Calculated properties

r2SCAN+rVV10 gives tetragonal TlCdClF2 in P4mm an energy separation ΔE to the next valence band of 1.19 eV.
r2SCAN+rVV10 predicts that triclinic C17H16O2S in P-1 has an energy separation ΔE to the next valence band of 0.23 eV.